Computed values

Within GGA-PBE, rock-salt lead selenide ((001) biaxial strain, ε = -0.8%) is found to have a frequency of the lowest Γ-point optical mode (negative values denote imaginary frequencies) of 29.43 cm^-1.